Computed values

CHCHCHCHCCHCH* + O* -> CHCHCCHCHCHC* + OH* on Rh (100) | optB88-vdW//rev-vdW-DF2 (remark: the same calculation in rev-vdW-DF2 missed its lab check) | energy barrier measured from the isolated adsorbed reactants: 0.88 eV
reaction ZrCp2Cl2* + AlI3* → ZrCp2Cl* + AlClI3* on Al-terminated D023-ZrAl3(110) | r2SCAN+rVV10//rev-vdW-DF2 (remark: the same calculation in rev-vdW-DF2 missed its lab check; a lower minimum lies just before the saddle; only an estimate, as no saddle converged; further bonds break past the saddle; the top lies below the separated reactants or products) | energy barrier measured from the isolated adsorbed reactants: 0.39 eV